Simulation summary

Task: estimate the HSE result for a Zr atom (bonded to 7 O at 2.05 to 2.45 Å; 2.4 Å from the defect's centre; 4.2 Å into the orthorhombic Hf0.5Zr0.5O2 from the interface) at an O vacancy (charge +2; 3.0 Å into the orthorhombic Hf0.5Zr0.5O2 from the interface) in a stack of orthorhombic Hf0.5Zr0.5O2(100) slab supported on non-crystalline SiO2 (remark: one small model of the interface; the alloy is an ordered stand-in).
Answer: ground-state intrinsic atomic orbital (IAO) charge on the zirconium atom 1.60 e

Q: What does r2SCAN ΔSCF on r2SCAN+rVV10 geometries give for a C atom (bonded to O and 2 C; one of 2 alike) of intact adsorbed acetylacetone (enol) on Al2O3(0001) (α phase, hydroxylated, terminal OH: 5.1 nm⁻², bridging OH: 5.1 nm⁻²) (surface coverage 0.73 nm⁻²) (remark: a bond of the surface opens; less sure, as electrons probably drifted into a level that the hole pulls down)?
A: The C 1s BE (vs. E_vac of the adsorbate-free surface, one-point calibration to experiment) is 293.72 eV.

Q: What does optB88-vdW//rev-vdW-DF2 give for AlCp(N(CH3)2)2(ad) → Al(N(CH3)2)2(ad) + Cp(ad) on RuAl(110) (Al/Ru-terminated) (remark: the same calculation in rev-vdW-DF2 missed its lab check)?
A: The transition-state energy relative to the gas-phase reactant is -3.19 eV.

Q: What does PBEsol on r2SCAN geometries give for Be on W's site in amorphous W50Si20N30 (mean over sites) (remark: not checked against measurements; a learned potential made the glass)?
A: The site-substitution energy against elemental bulk Be and W is 0.33 eV.

Q: What does ωB97M-V/SMD//B3LYP-D4 with no outer waters give for aqueous [Bi(C2H4NO2)(OH)(H2O)3]⁺ (pentagonal pyramidal, singlet, ligand bound by 1 amine N and 1 carboxyl O; ligand, in any protonation state: glycinate)?
A: The Bi partial atomic charge (IAO) is 1.73 e, the total IAO charge on the glycinate ligand is -0.49 e, the average IAO charge per water ligand is 0.10 e, the net IAO charge on coordinated hydroxide is -0.54 e and the most positive IAO partial charge among the hydrogen atoms is 0.428 e.

Q: What does rev-vdW-DF2 with HSE06 band edges give for Fe substituting for Zn (FeZn) in tetragonal MgZnSe2 [P-4m2, #115] (ordered alloy, chemical potentials referenced to the elemental phases) (remark: not checked against measurements)?
A: The defect formation energy at mid-gap is 1.57 eV and the lowest-formation-energy charge state at midgap is 0.00 e.

Task: estimate the r2SCAN+rVV10 result for S-substituted tetragonal HfO2 (P42/nmc) with S on 6.25% of the anion sites (σ = 0, Hf32O60S4 supercell) (remark: the tetragonal cell is distorted, and is tetragonal only on average).
Answer: volume/cation 34.92 Å^3

Q: What does PW6B95-D3(BJ) on a saddle from the learned potential OrbMol-v2 give for the gas-phase oxidative addition Cu(hfac) + NH3 → CuH(hfac)(NH2) (hfac: hexafluoroacetylacetonate) (remark: not checked against measurements; DFT didn't confirm this saddle)?
A: The electronic energy of the transition state with respect to the separated reactants, triplet pathway is 311.0 kJ mol⁻¹.

Task: estimate the r²SCAN result for an In atom (bonded to 5 O; to 6 O without the defect; 2.62 Å from the defect) at an O vacancy (charge 0; the missing O was bonded to 3 In and 1 Zn; nearest metals In at 1.7 Å, Zn at 1.8 Å, In at 2.1 Å, In at 2.6 Å and Zn at 3.5 Å) in amorphous InGaZnO_x (In/Ga/Zn molar ratio 2/1/2) (remark: such values missed their lab check, which had only other elements; a learned potential made the glass).
Answer: quadrupole coupling constant C_Q of ¹¹⁵In 175 MHz and electric field gradient asymmetry parameter 0.42

Task: estimate the binary-encounter-Bethe (BEB) theory on Hartree-Fock orbitals with an ωB97M-V threshold result for gaseous H2Se (name: hydrogen selenide) (remark: this method missed its lab check).
Answer: peak electron-impact TICS 5.14 Å²

Q: What does G0W0@ωB97X-D3(BJ)//ωB97X-D3(BJ) give for gaseous HfBr2 (name: hafnium dibromide) (remark: not checked against measurements; spin-contaminated)?
A: The BE of occupied level 7 (levels counted from the highest, degeneracies grouped) is 24.0 eV.

Task: estimate the r2SCAN+rVV10 result for the band of the rock of NH2 bonded to Si (the highest in wavenumber of 3 such; one mode per cell) at the reacting site before the step N-H* + N-Hf(NH2)3* → (N)2Hf(NH2)2* + NH3 (earlier: HfCl4 binds at N-H and loses Cl as HCl, then NH3 replaces the grafted group's Cl with NH2, releasing HCl (three times)) on β-Si3N4(0001) surface terminated with 6.0 NH2 and 6.0 NH per nm² (A_cell = 1.5 nm²).
Answer: portion of the band attributable to the stated motion 68 %

Q: What does HSE06 on r2SCAN geometries give for a Zn atom (neighbours O at 1.92, 1.95, 1.99 and 2.12 Å; nearest metal Ga at 2.87 Å; 2.28 Å from the defect) at an O vacancy with one H 2.2 Å away (charge 0; as H on metal; the missing O was bonded to 4 Zn; the metals nearest to the vacant site are Zn at 1.5 Å, Zn at 2.3 Å, Zn at 2.9 Å, Zn at 3.1 Å and Zn at 3.2 Å) in amorphous InGaZnO_x (In/Ga/Zn molar ratio 1/1/4) (remark: not checked against measurements; a learned potential made the glass; it may ionize in a larger cell; the isotropic part lacks core polarization; this form is never the stable one in HSE06)?
A: The isotropic HFCC of ⁶⁷Zn is 17.8 MHz, the smallest-magnitude principal component of the zinc-67 hyperfine interaction is 15.7 MHz, the intermediate-magnitude principal value of the ⁶⁷Zn hyperfine tensor is 16.2 MHz and the largest-magnitude principal value of the ⁶⁷Zn hyperfine tensor is 21.5 MHz.

Q: What does rev-vdW-DF2 give for H2 adsorbed on CsCl-type RuSi(110), Ru/Si termination, Cl precoverage 8.2 nm⁻² (lateral cell area: 0.97 nm²) (remark: the layer rearranges into a higher form than its reference, and a lower one may exist; the layer has a lower arrangement that the search missed; the search may have missed a lower arrangement of the layer)?
A: The nearest-neighbour H_ads–Ru_surf distance is 1.78 angstrom and the d_H–H of the adsorbed species is 0.86 angstrom.

Task: estimate the RPBE//r2SCAN+rVV10 result for the reaction TiCl4 → TiCl3* + Cl* (dissociative adsorption) on bare Cu2O(111) (lateral cell size 1.24 nm²) (remark: not checked against measurements).
Answer: reaction energy from separated reactants to product at the most stable site found -1.54 eV

Task: estimate the finite-field PBEsol result for those unreacted Ge-H bonds that were held in place (1 per cell) around the step O-H* + HfCl4 → O-HfCl3* + HCl on dimerized Ge(100)-(2×1) slab with one Ge–OH and one Ge–H bond per dimer (all Ge–OH on the same side of the row) (A_cell = 1.3 nm²) (remark: not checked against measurements; each bond is taken as a local mode).
Answer: total IR intensity of their stretching modes before the reaction step (electric field normal to the surface) 19 km/mol